Computed values

Zn5In4As4Te5 (Cmc21, No. 36) was studied in HSE06, where its calculated band gap equals 1.1 eV.
Within r2SCAN, the lithium yttrium copper selenide LiY2CuSe4 (Pmc21, No. 26) is found to have an incompressibility of 58 GPa.